First-principles data

| Crystal | Symmetry | Case | Theory | Remark | Result | measured |
|---|---|---|---|---|---|---|
| monoclinic NaMnF$_4$ | P2$_1$/c, #14 | - | PBE | - | largest atomic magnetic moment 3.16 Bohr magnetons; magnetization 0.57 T; magnetic energy difference ΔE = E$_{other}$ − E$_{FM}$ (lowest-energy other order) 0.0 meV per magnetic atom | ordered moment 3.52 μB (for Mn, neutron diffraction) |
| hexagonal MnRhSi | P$\bar{6}$2m, #189 | - | r2SCAN | - | density 7.45 g/cm^3; cohesive energy per atom 5.17 eV atom⁻¹; DOS at the Fermi level 0.251 per eV per atom | - |
| triclinic AgPtF$_6$ | P$\bar{1}$, #2 | - | r2SCAN | - | density 6.35 g/cm^3; E$_{hull}$ (compound itself excluded from the hull) -80 meV per atom; cohesive energy per atom 3.21 eV atom⁻¹ | - |
| tetragonal Ta$_2$Ni$_9$Zn | I4/mmm, #139 | - | r2SCAN | the magnetic order is undecided | largest atomic magnetic moment 0.14 Bohr magnetons; magnetization 0.02 T; abs(P(E$_F$)) 51 %; magnetic energy difference ΔE = E$_{other}$ − E$_{FM}$ (lowest-energy other order) 2 meV per magnetic atom | - |
| orthorhombic Cs$_2$PaF$_7$ | Pmmn, #59 | - | HSE06 | - | theoretical direct band gap 6.82 eV | - |
| monoclinic Sn$_3$S$_{13}$ | Cm, #8 | - | r2SCAN | - | density 3.06 g/cm^3; E$_{hull}$ (compound itself excluded from the hull) 30 meV per atom; cohesive energy per atom 3.26 eV atom⁻¹ | - |
| Na2CdS2 | Pccn | - | r2SCAN | - | V/N 24.1 Å^3/atom | - |
| LiRhSiO4 | Imma | start: r²SCAN | GW (G₀W₀@r²SCAN) | - | theoretical energy gap 3.84 eV | - |
| orthorhombic Na$_2$CaO$_2$ | Pbcn, #60 | - | r2SCAN | - | enthalpy of formation -1.96 eV atom⁻¹ | - |
| monoclinic V$_4$C$_2$N | P2$_1$/m, #11 | - | r2SCAN | - | total magnetic moment per atom 0.00 μB/atom | - |
| orthorhombic Mg$_3$VO$_4$ | Cmmm, #65 | - | HSE06 | - | theoretical direct band gap 3.26 eV; density 4.13 g/cm^3 | - |
| orthorhombic InVO$_4$ | Cmcm, #63 | - | PBE | - | theoretical direct band gap 3.04 eV | - |